Calculated properties

We ran vdW-DF-C09 on FePSe₄ in C2/m and found that its density of states N(E) averaged over approximately EF ± 0.2 eV is 0.434 states/eV per atom, its spin polarization near the Fermi level is -87.59 % and its largest atomic spin magnetic moment is 1.045 μ_B.